Computed values

Q: What does r²SCAN with HSE06 band edges give for a Fe substitutional on Al (Fe_{Al}) in AlAs (aluminum arsenide) (using elemental reference phases for the atomic chemical potentials) (remark: not checked against measurements)?
A: The defect formation energy at mid-gap is 2.02 eV and the favoured charge state with the Fermi energy at the middle of the band gap is 0.00 e.

Task: estimate the r²SCAN with HSE06 band edges result for a Cd substitutional on Al (Cd_{Al}) in AlN (aluminum nitride) (using elemental reference phases for the atomic chemical potentials) (remark: not converged with the cell's size; not checked against measurements).
Answer: defect formation energy at mid-gap 4.92 eV and favoured charge state with the Fermi energy at the middle of the band gap -1 e

Task: estimate the HSE06 result for Y on Sr's site in cubic SrTiO3 (Pm-3m) (with the pure elements as reservoirs) (remark: a hybrid suits this metal reservoir poorly; not checked against measurements).
Answer: defect formation energy at mid-gap -2.15 eV, favoured charge state with the Fermi energy at the middle of the band gap 1 e and defect formation energy at the valence band maximum (q = +1) -3.81 eV

Q: What does HSE06 give for a H substitutional on O (H_{O}) in tetragonal BTO (Wyckoff position 1b, coordinated by 2 Ti at an average distance of 2.05 Å, chemical potentials referenced to the elemental phases (Δμi = 0)) (remark: the perfect host is probably unstable at 0 K; not checked against measurements)?
A: The defect formation energy at mid-gap is 2.67 eV, the favoured charge state with the Fermi energy at the middle of the band gap is 1 e, the defect formation energy at the valence band maximum (q = +1) is 0.99 eV and the defect formation energy at the valence band maximum (q = 0) is 4.09 eV.

Task: estimate the HSE06 result for a Sn substitutional on Y (Sn_{Y}) in orthorhombic yttrium fluoride (using elemental reference phases for the atomic chemical potentials) (remark: a hybrid suits this metal reservoir poorly; not checked against measurements).
Answer: defect formation energy at mid-gap 8.48 eV, favoured charge state with the Fermi energy at the middle of the band gap -1 e, defect formation energy at the valence band maximum (q = +1) 3.76 eV, defect formation energy at the valence band maximum (q = -1) 13.61 eV, defect formation energy at the valence band maximum (q = -2) 22.80 eV and defect formation energy at the valence band maximum (q = -3) 32.39 eV

Q: What does r²SCAN with HSE06 band edges give for interstitial Mo in B4C (Cm) (with the pure elements as reservoirs) (remark: a lower state may be missing; not checked against measurements)?
A: The defect formation energy at mid-gap is 7.05 eV and the favoured charge state with the Fermi energy at the middle of the band gap is 0.00 e.

Q: What does rev-vdW-DF2 with HSE06 band edges give for Al at an interstitial site (Al_{i}) in tetragonal zirconium dioxide (using elemental reference phases for the atomic chemical potentials) (remark: a lower state may be missing; not checked against measurements)?
A: The defect formation energy at mid-gap is -1.15 eV and the favoured charge state with the Fermi energy at the middle of the band gap is 3 e.

Q: What does rev-vdW-DF2 with HSE06 band edges give for S on O's site in beta-Ga2O3 (C2/m) (on the 4i site with 3 Ga neighbours at a mean 1.91 Å, with the pure elements as reservoirs) (remark: not checked against measurements)?
A: The defect formation energy at mid-gap is 3.38 eV and the favoured charge state with the Fermi energy at the middle of the band gap is 0.00 e.

Task: estimate the r²SCAN with HSE06 band edges result for a Si substitutional on Ti (Si_{Ti}) in anatase titanium dioxide (No. 141) (using elemental reference phases for the atomic chemical potentials) (remark: not checked against measurements).
Answer: defect formation energy at mid-gap 2.00 eV and favoured charge state with the Fermi energy at the middle of the band gap 0.00 e

Q: What does r²SCAN+rVV10 with HSE06 band edges give for an Y substitutional on W (Y_{W}) in 2H-tungsten disulfide (using elemental reference phases for the atomic chemical potentials) (remark: not checked against measurements)?
A: The defect formation energy at mid-gap is -0.04 eV and the favoured charge state with the Fermi energy at the middle of the band gap is -1 e.

Q: What does r²SCAN with HSE06 band edges give for a Br substitutional on O (Br_{O}) in rutile tin dioxide (No. 136) (using elemental reference phases for the atomic chemical potentials) (remark: not converged with the cell's size; not checked against measurements)?
A: The defect formation energy at mid-gap is 4.23 eV and the favoured charge state with the Fermi energy at the middle of the band gap is 1 e.

Task: estimate the rev-vdW-DF2 with HSE06 band edges result for a H substitutional on O (H_{O}) in magnesium aluminate spinel (No. 227) (using elemental reference phases for the atomic chemical potentials) (remark: not checked against measurements).
Answer: defect formation energy at mid-gap 4.90 eV and favoured charge state with the Fermi energy at the middle of the band gap 1 e